Calculated properties

At the r²SCAN level, Na_i in glassy Si2N2O (average over sites) (remark: the same calculation in HSE06 failed its lab check in oxides; a learned potential made the glass) shows a transition level above valence band (+1/0) of 2.82 eV.
At the HSE level, P_O in glassy SnO2 (average over sites) (remark: this method failed its lab check; a learned potential made the glass; often metastable) shows a transition level above valence band (+1/-1) of 3.14 eV and a transition level below conduction band (+1/-1) of -0.83 eV.